Compound; Symmetry; System; Theory; Remark; Result
SrCa3Ge2(110) surface; No. 26; film thickness 12.8 Å; HSEsol+SOC; -; calculated lowest direct band-gap energy E_dir 0.517 eV
Na2TlNbO4(100) surface; No. 121; film thickness 11.8 Å; HSE; -; calculated lowest direct band-gap energy E_dir 3.845 eV
TiTaNb6; No. 38; -; HSE; -; electronic DOS in a window of about ±0.4 eV centered on the Fermi energy 1.147 states/eV per atom
Hf4SnC2Bi; No. 187; O_i (q = 0) center, vs. pure elements, 32 atoms/cell; MS-B86bl; doubtful: it includes the strain energy of another functional's geometry; defect formation energy -1.97 eV
PbCdSn2Se4; No. 66; -; GGA-PBEsol; -; mean atomic volume 25.9 Å3/atom
CaCu9Cd2; No. 127; -; HSE; -; electronic DOS in a window of about ±0.4 eV centered on the Fermi energy 0.276 states/eV per atom
In5AlAs6; No. 5; -; r2SCANh; -; "calculated width of the largest electronic gap close to EF 1.018 eV; calculated HOMO-LUMO gap 1.018 eV"
SnGe5; No. 156; V_Ge (q = 0) center (site 2 of 10), supercell of 48 atoms, under tin-rich conditions; GGA-PBEsol; -; defect formation energy 2.15 eV
CdI2-type nickel dioxide; -; Zr_Ni center, sublattice concentration 1/9; LDA; -; "calculated width of the largest electronic gap close to EF 0.279 eV; calculated HOMO-LUMO gap 0.279 eV"
AgAl4; No. 12; Si_Al center, sublattice concentration 1/24; r²SCAN; -; "a-axis length 8.953 angstrom; unit-cell parameter b 4.043 angstrom; c-axis lattice parameter 6.346 angstrom; average distance from the dopant site to its 12 nearest neighbors 2.846 angstrom; ΔV/V (per-atom volumes) -0.350 %"
SnSi15; P3m1; neutral Si vacancy (site 5 of 15), 64-atom cell; r²SCAN; doubtful: the cell, or its vacuum, may be too small for this result; "average nearest-neighbor outward relaxation at the defect site 0.198 angstrom; maximum displacement of a host atom from its unrelaxed position 0.856 angstrom"
Y2NO(10-10) surface; No. 166; film thickness 9.8 Å; r²SCAN; -; E_vac − EF 3.37 eV